Simulation summary

| Formula | Space group | Method | Remark | me* [m0] |
|---|---|---|---|---|
| Cu2GaAlTe2Se2 | C2 | HLE16 | - | 0.19 |
| Sr2CuO2Cl | R-3m | r2SCAN meta-GGA | - | 0.67 |
| LaInSe2 | Pmn2_1 | DFT (PBEsol) | - | 0.49 |
| LiIn2AsTe2 | I-4m2 | LDA+SOC | - | 0.06 |
| CsAuHgTe2 | Cmme | optB88-vdW | doubtful | 0.41 |
| Na2HgSnSSe3 | Cm | DFT (PBEsol) | - | 0.15 |
| Be2RuH6 | Fm-3m | r2SCAN meta-GGA | doubtful | 0.73 |
| GaAl4P5 | I-4m2 | TASK | doubtful | 0.33 |
| MgScIrGe | F-43m | TASK | - | 0.29 |
| TlHF2 | R-3m | vdW-DF3-opt2 | - | 0.58 |
| BaAl2Se2Te2 | Cccm | DFT (PBEsol) | - | 0.40 |
| CsLiSeO4 | F-43m | AM05 | - | 0.73 |
| InGaAlN3 | P3m1 | LMBJ | - | 0.23 |
| GeAs4STe6 | P-3m1 | r2SCAN meta-GGA | - | 0.19 |
| K2SF6 | Fm-3m | r2SCAN meta-GGA | - | 1.38 |
| Cs3TaS2Po2 | Fmm2 | r2SCAN meta-GGA | - | 1.00 |